compound & space group & case & functional & result \\
\hline
HfSeH2 & R3m & -0.75% biaxial strain in the (0001) plane & MACE-MPA-0 (machine-learned potential) & strain energy Es 1.006 meV atom⁻¹; average of the two in-plane principal stresses (tension taken as positive) -1.816 GPa \\
MgZn5Te6 & P3m1 & +1.6% biaxial strain in the (10-10) plane & PET-OMat-S (machine-learned potential) & average volume per atom 31 Å^3/atom \\
Ti2ZnGe3 & Amm2 & -2% biaxial strain in the (100) plane & r2SCAN & average volume per atom 15 Å^3/atom \\
intermetallic Nb2MoAu2 & I4/mmm, tetragonal & - & r2SCAN & 300 K lattice-scattering resistivity in the basal plane 40.98 μΩ-cm; phonon-induced electrical resistivity in the c direction at 300 K 26.60 μΩ-cm; λep 0.465; electronic MFP λe (T = 300 K) 5.896 nm \\